Calculated properties

r2SCAN+rVV10 predicts that a cubic Au(111)/cubic Cu3NbS4(110) stack has a closest atomic contact across the interface of 2.52 Å.

r2SCAN+rVV10 predicts that a cubic Au(111)/cubic Li2O(111) stack has a closest atomic contact across the interface of 2.68 Å and an interfacial dipole shift of 1.69 eV.

r2SCAN+rVV10 gives P63/mmc Ti2AlN(0001) on C2/m In2Si2O7(010) a closest atomic contact across the interface of 1.91 Å and an interfacial dipole shift of 1.58 eV.

r2SCAN+rVV10 predicts that a hexagonal Co(0001)/hexagonal Ti(0001) stack has a closest atomic contact across the interface of 2.34 Å.

r2SCAN+rVV10 predicts that P63/mmc Nb4AlC3(0001) on F-43m CuI(111)A has a closest atomic contact across the interface of 2.65 Å and an interfacial dipole shift of 0.688 eV.

r2SCAN+rVV10 gives a monoclinic CuAl(11-2)/tetragonal ZrO2(100) stack a closest atomic contact across the interface of 1.83 Å and an interfacial dipole shift of 1.88 eV.

r2SCAN+rVV10 gives a cubic Rb2S(111)/cubic ZnAl2O4(111) stack a closest atomic contact across the interface of 2.18 Å.

r2SCAN+rVV10 gives a hexagonal Ta2GaC(0001)/cubic BN(110) stack a closest atomic contact across the interface of 2.10 Å and an interfacial dipole shift of -0.177 eV.